Computed values

Calculations on Mg4SSe2Te (space group Pmm2) (at 2 GPa) with PBEsol (remark: doubtful) yield a direction-averaged hole mass mh (harmonic mean) of 0.629 mₑ.